## clean Ge(100)-p(2×2) with buckled dimers, band of the rock of CH3 bonded to N (mixed with the rock of CH3 bonded to C; N-C stretch of CH2 bonded to C and N; the higher in wavenumber of 2 such; 6 modes per cell) at the reacting site after the step Hf(NEtMe)4 → Hf(NEtMe)3* + NEtMe*, computational cell 1.3 nm² in area
rev-vdW-DF2 results
remark: the product may have lower forms
intensity-weighted band centre (harmonic): 1137 cm⁻¹